Simulation summary

We ran r2SCAN+D3(BJ)-ATM on BaAu2SiTe3Se (P1) and found that its calculated E<sub>g</sub>^dir is 0.814 eV. When F1 N3 Sr1 (P2<sub>1</sub>/m) is calculated with HSE06 hybrid DFT, the calculated E<sub>g</sub>^dir is 5.975 eV. When La2 O2 Te1 (I4/mmm) (+2.25% uniaxial strain along [110], other dimensions held) is calculated with HSE06 hybrid DFT, the calculated E<sub>g</sub>^dir is 2.988 eV. We ran rev-vdW-DF2 on Al2 S1 Se2 (Imm2) and found that its calculated E<sub>g</sub>^dir is 2.188 eV. When S2 Zr1 (P6<sub>3</sub>mc) (+3.6% uniaxial strain along [0001], other dimensions held) is calculated with DFT-LDA, the calculated E<sub>g</sub>^dir is 1.546 eV. When Mg1 Se1 (Pmmn) is calculated with AM05, the calculated E<sub>g</sub>^dir is 2.630 eV. In the lab, Mg1 Se1 (zinc blende, F-43m) shows a band gap of 4.05 eV (300 K). We ran evGW0@r2SCAN on Ba2PtO4 (Cmmm) and found that its calculated E<sub>g</sub>^dir is 2.758 eV. We ran HSE06 hybrid DFT on Cu2 Hg1 S2 Se1 Si1 Te1 (Cm) (-1.5% uniaxial strain along [100]) and found that its calculated E<sub>g</sub>^dir is 1.255 eV, its strain energy E<sub>s</sub> is 1.525 meV per atom and its tension-positive uniaxial stress is -1.436 GPa.